DFT results

(110)-oriented rock-salt silver chloride surface (No. 225), 3.8 Å thick film / PBEsol / γ<sub>surf</sub> 0.31 J m⁻²
rock-salt BaS (Fm-3m), (110) surface, 8.9 Å film / PBE (remark: doubtful: it includes the strain energy of another functional's geometry) / γ<sub>surf</sub> 0.65 J m⁻²
GaInN2 (R-3m), (11-20) surface, 4.8 Å film / PBE+D3(BJ) (remark: doubtful: it includes the strain energy of another functional's geometry) / γ<sub>surf</sub> 2.04 J m⁻²
Hf2N2O (C2/c), (001) surface, 7.2 Å film / PBEsol / γ<sub>surf</sub> 1.35 J m⁻²
(001)-oriented ordered Ge<sub>0.5</sub>Si<sub>0.5</sub>O<sub>2</sub> surface (No. 113), 11.2 Å thick film / revPBE (remark: doubtful: it includes the strain energy of another functional's geometry) / γ<sub>surf</sub> 2.06 J m⁻²
Y<sub>2</sub>ScInN<sub>4</sub> (yttrium scandium indium nitride) (No. 119), (100) surface plane, 7.2 Å thick film / LDA (remark: doubtful: it includes the strain energy of another functional's geometry) / γ<sub>surf</sub> 1.23 J m⁻²
HfSn<sub>3</sub>O<sub>8</sub> (hafnium tin oxide) (No. 65), (010) surface plane, 3.4 Å thick film / SevenNet-0 (machine-learned potential) / γ<sub>surf</sub> 1.50 J m⁻²
(001)-oriented α-lead fluoride surface (No. 62), 15.3 Å thick film / r2SCAN+rVV10 (remark: doubtful: it includes the strain energy of another functional's geometry) / γ<sub>surf</sub> 0.40 J m⁻²